DFT results

r2SCAN predicts that YSc2AlN4 (I-4m2) has an energy relative to the I4/mmm order of 40.97 meV/atom.
MS2 gives HfZr2TiN4 (Cccm) (remark: doubtful: it includes the strain energy of another functional's geometry) an energy relative to the I4/mmm order of -8.866 meV/atom.
LDA gives Pb3S2Te (Cmcm) an energy relative to the I4/mmm order of -4.865 meV/atom.
PBE predicts that YSc2InN4 (Cccm) (remark: doubtful: it includes the strain energy of another functional's geometry) has an energy relative to the I4/mmm order of -23.86 meV/atom.
PBEsol predicts that FeNi2 (Cmmm) (remark: doubtful: it includes the strain energy of another functional's geometry) has an energy relative to the I4/mmm order of -17.93 meV/atom.
PBEsol gives RuCu2Al6 (Cmmm) (remark: doubtful) an energy relative to the I4/mmm order of -2.554 meV/atom.